Relaxed structures from a DFT study of the reaction H2* → 2 H* on Ir(111) precovered with 2.5 (Cp) per nm²

They can include metastable forms and reference structures, such as a clean host or a free molecule. Learned potentials proposed many of the starting structures, and made any amorphous part.

A slab (C20H20Ir150), relaxed in rev-vdW-DF2 with the first 100 atoms held:
190
Lattice="13.643 0 0 -6.8215 11.8152 0 0 0 27.5" pbc="T T F"
Ir 1.364 0.788 6
Ir 4.093 0.788 6
Ir 6.821 0.788 6
Ir 9.55 0.788 6
Ir 12.279 0.788 6
Ir 0 3.151 6
Ir 2.729 3.151 6
Ir 5.457 3.151 6
Ir 8.186 3.151 6
Ir 10.914 3.151 6
Ir -1.364 5.514 6
Ir 1.364 5.514 6
Ir 4.093 5.514 6
Ir 6.822 5.514 6
Ir 9.55 5.514 6
Ir -2.729 7.877 6
Ir 0 7.877 6
Ir 2.729 7.877 6
Ir 5.457 7.877 6
Ir 8.186 7.877 6
Ir -4.093 10.24 6
Ir -1.364 10.24 6
Ir 1.364 10.24 6
Ir 4.093 10.24 6
Ir 6.822 10.24 6
Ir 0 0 8.228
Ir 2.729 0 8.228
Ir 5.457 0 8.228
Ir 8.186 0 8.228
Ir 10.914 0 8.228
Ir -1.364 2.363 8.228
Ir 1.364 2.363 8.228
Ir 4.093 2.363 8.228
Ir 6.822 2.363 8.228
Ir 9.55 2.363 8.228
Ir -2.729 4.726 8.228
Ir 0 4.726 8.228
Ir 2.729 4.726 8.228
Ir 5.457 4.726 8.228
Ir 8.186 4.726 8.228
Ir -4.093 7.089 8.228
Ir -1.364 7.089 8.228
Ir 1.364 7.089 8.228
Ir 4.093 7.089 8.228
Ir 6.821 7.089 8.228
Ir -5.457 9.452 8.228
Ir -2.729 9.452 8.228
Ir 0 9.452 8.228
Ir 2.729 9.452 8.228
Ir 5.457 9.452 8.228
Ir 0 1.575 10.456
Ir 2.729 1.575 10.456
Ir 5.457 1.575 10.456
Ir 8.186 1.575 10.456
Ir 10.914 1.575 10.456
Ir -1.364 3.938 10.456
Ir 1.364 3.938 10.456
Ir 4.093 3.938 10.456
Ir 6.822 3.938 10.456
Ir 9.55 3.938 10.456
Ir -2.729 6.301 10.456
Ir 0 6.301 10.456
Ir 2.729 6.301 10.456
Ir 5.457 6.301 10.456
Ir 8.186 6.301 10.456
Ir -4.093 8.665 10.456
Ir -1.364 8.665 10.456
Ir 1.364 8.665 10.456
Ir 4.093 8.665 10.456
Ir 6.821 8.665 10.456
Ir -5.457 11.027 10.456
Ir -2.729 11.027 10.456
Ir 0 11.027 10.456
Ir 2.729 11.027 10.456
Ir 5.457 11.027 10.456
Ir 1.364 0.788 12.684
Ir 4.093 0.788 12.684
Ir 6.821 0.788 12.684
Ir 9.55 0.788 12.684
Ir 12.279 0.788 12.684
Ir 0 3.151 12.684
Ir 2.729 3.151 12.684
Ir 5.457 3.151 12.684
Ir 8.186 3.151 12.684
Ir 10.914 3.151 12.684
Ir -1.364 5.514 12.684
Ir 1.364 5.514 12.684
Ir 4.093 5.514 12.684
Ir 6.822 5.514 12.684
Ir 9.55 5.514 12.684
Ir -2.729 7.877 12.684
Ir 0 7.877 12.684
Ir 2.729 7.877 12.684
Ir 5.457 7.877 12.684
Ir 8.186 7.877 12.684
Ir -4.093 10.24 12.684
Ir -1.364 10.24 12.684
Ir 1.364 10.24 12.684
Ir 4.093 10.24 12.684
Ir 6.822 10.24 12.684
Ir 2.74 0.009 14.915
Ir 5.445 0.011 14.907
Ir 10.914 0.003 14.908
Ir 13.631 -0.001 14.907
Ir -1.367 2.369 14.912
Ir 4.093 2.352 14.912
Ir 6.819 2.374 14.922
Ir 9.555 2.369 14.913
Ir -0.001 4.724 14.912
Ir 2.712 4.709 14.898
Ir 5.474 4.71 14.906
Ir 8.183 4.724 14.909
Ir 10.915 4.716 14.912
Ir -1.356 7.08 14.906
Ir 1.348 7.076 14.898
Ir 4.089 7.09 14.899
Ir 6.838 7.077 14.899
Ir 9.538 7.077 14.905
Ir -5.458 9.45 14.878
Ir -2.729 9.473 14.917
Ir 0.002 9.451 14.876
Ir 2.73 9.472 14.899
Ir 5.456 9.475 14.901
Ir 1.376 11.81 14.914
Ir 1.382 2.373 14.951
Ir 0.004 1.558 17.035
Ir 8.161 1.554 17.033
Ir 4.089 3.964 17.047
Ir -2.734 6.337 17.032
Ir 2.755 6.321 17.042
Ir 5.423 6.319 17.04
Ir 4.091 8.628 17.039
Ir -5.484 10.982 17.049
Ir 5.459 1.564 17.125
Ir 10.911 1.581 17.139
Ir -1.376 3.941 17.134
Ir 9.557 3.943 17.128
Ir -4.106 8.663 17.063
Ir -1.355 8.671 17.061
Ir 1.347 8.672 17.061
Ir 6.831 8.669 17.058
Ir 0.011 10.99 17.054
Ir 2.704 1.567 17.272
Ir 1.372 3.945 17.279
Ir 6.801 3.927 17.269
Ir 8.185 6.341 17.279
Ir -0.022 6.351 17.27
Ir -2.726 10.97 17.283
Ir 2.693 11.014 17.277
Ir 5.478 11.011 17.283
C 10.9 1.001 19.189
C 4.968 1.271 19.182
C 9.072 4.244 19.18
C -0.882 4.251 19.186
C 9.717 0.086 19.271
C 12.088 0.092 19.273
C 2.633 0.745 19.307
C 3.581 1.824 19.265
C 0.511 3.706 19.271
C 7.701 3.653 19.255
C 6.717 4.704 19.307
C 1.455 4.792 19.309
C -0.712 5.736 19.263
C 8.856 5.722 19.271
C 7.446 6.005 19.312
C 0.687 6.066 19.307
C 3.341 10.533 19.31
C 4.83 10.537 19.312
C -3.427 11.28 19.315
C -2.028 11.604 19.271
H 8.764 0.418 19.686
H 13.035 0.432 19.697
H 0.704 2.725 19.706
H 7.543 2.652 19.658
H 3.392 2.812 19.684
H -1.494 6.386 19.66
H 9.614 6.39 19.684
H 1.092 6.979 19.746
H 2.771 9.713 19.749
H -1.242 10.955 19.659
H 1.647 0.809 19.767
H 5.723 1.726 19.836
H 10.898 1.878 19.849
H -1.632 3.8 19.847
H 9.838 3.809 19.836
H 5.73 4.605 19.762
H 2.448 4.74 19.758
H 7.011 6.901 19.755
H 5.403 9.721 19.756
H -3.836 10.374 19.761
